We ran PET-MAD-S 1.6 (machine-learned potential) on Sn4Cd3ZnSc4 (space group Imm2, orthorhombic) (remark: doubtful: the cell and its end members may not have kept one structure) and found that its E_mix (ref. ScZnSn and ScCdSn, both P63/mmc) is 9.768 meV atom⁻¹.